1. hafnium cobalt boride (HfCo2B2) in I4/mmm: r2SCAN modulus of rigidity (G) 181 GPa, elastic modulus (E) 441 GPa
2. AlAtTe in Pnma, Be_Al defect: the study of a defect (r2SCAN+rVV10, along one configuration coordinate) defect luminescence FWHM at 300 K 0.33 eV, Huang-Rhys factor of the defect 15.8
3. Al2Cr3N6 in P6322: r2SCAN total magnetic moment per atom 0.00 μB/atom
4. intermetallic Ti7Rh10Ga3 in Cm, (001) facet, sites: 2: the study of adsorption in the RPA (on RPBE's orbitals and structures) E_top − E_other for CO (RPA, most favorable other site) -0.10 eV